Computed values

When the (01-11) surface of Sc4AsSe3 (P-3m1) is calculated with DFT (PBEsol), the surface formation energy is 1.01 J/m^2.
We ran r2SCAN, for the best-conducting or the mean polarisation on trigonal Ti4Ge2N7 (P-3m1, #164) and found that its E_pl of the lowest plasmon mode (best-conducting or average polarization) is 1.85 eV.
When orthorhombic Sc2GeS5 (Imm2, #44) is calculated with HSE06 hybrid DFT, the calculated VBM–CBM gap is 2.20 eV.
When orthorhombic Nb3Ag (Cmmm, #65) is calculated with r2SCAN meta-GGA, the shear modulus μ is 51 GPa and the modulus of elasticity is 138 GPa.
We ran r2SCAN+rVV10 on hexagonal AlP (P63mc, #186) and found that its volume is 20.4 Å³/atom.
We ran Boltzmann equation in the hybrid HSE06 on monoclinic Sr2BiScO6 (P21/c, #14) and found that its proportion of lattice thermal conductivity due to interband phonon tunnelling at 300 K (Boltzmann transport, HSE06) is 11.46 %, its highest-to-lowest directional ratio of lattice thermal conductivity κ_l at 300 K obtained by solving the BTE with HSE06 is 1.09, its phonon thermal conductivity κ_ph in the direction where it is lowest, from the Boltzmann equation with HSE06 at 300 K is 3.59 W/mK, its average phonon linewidth-to-frequency ratio at 300 K from the Boltzmann transport equation with HSE06 is 2.84 % and its average lattice thermal conductivity at 300 K (HSE06) is 3.8 W/mK.
We ran r2SCAN+rVV10 on monoclinic Na3SnCl7 (Cm, #8) (remark: without LO-TO splitting) and found that its highest phonon wavenumber at q = 0 (without LO–TO splitting) is 308 1/cm.
When brenkite (Ca2(CO3)F2) is calculated with r2SCAN meta-GGA, the shear modulus μ is 36 GPa and the modulus of elasticity is 95 GPa.